At the HSE06 level, the (010) surface of K2BeO2 (P21/c) (11.5 Å film) shows a calculated lowest direct band-gap energy E_dir of 3.195 eV.

At the HSE12s level, an ultrathin sheet of monoclinic HfSeTe (Pm, #6) (2-layer slab) (remark: doubtful) shows a calculated lowest direct band-gap energy E_dir of 0.348 eV.

At the optPBE-vdW level, rhombohedral ordered Mg0.5Hg0.5I (R-3m, #166) shows a calculated lowest direct band-gap energy E_dir of 3.174 eV.

At the PBEsol+D3 level, Rb4SSe (R-3m) shows a calculated lowest direct band-gap energy E_dir of 1.674 eV.